Simulation summary

Y2Fe2In (space group Cmmm, #65) by HSE06 hybrid DFT => lowest optical phonon frequency at Γ (imaginary shown as negative) 101.8 cm^-1
Co6Fe3Al2In (space group Immm), -0.75% uniaxial strain along [100] by r2SCAN meta-GGA => average volume per atom 12 A^3/atom
C7H5P (space group Pc, #7) by optB88-vdW (remark: doubtful) => hole eff. mass (directional harmonic avg.) 3.370 m₀
HfTiVSe6 (space group Cm), -1.5% uniaxial strain along [010] by HSE06+D3(BJ) => calculated bandgap energy 0.0 eV